Simulation summary

With r2SCAN meta-GGA, we obtain for the PtHg(201) surface in No. 123 a surface energy of 0.9 J/m2.
Calculations on Zn2InPN4 in No. 31 with r2SCAN meta-GGA yield a lattice thermal conductivity in its best direction at 300 K by the Boltzmann equation in r2SCAN of 31.44 W/(m K).
Calculations on MgAl2SiP4 in No. 121 with HSE06 hybrid DFT yield a computed band gap of 2.2 eV.
With r2SCAN meta-GGA, we obtain for KTi6Bi2 in P4/mmm a root-mean-square Fermi velocity of 2.20 10⁵ m/s, a plasma frequency along a of 2.09 eV, a plasma frequency along b of 2.09 eV and a plasma frequency along c of 1.89 eV.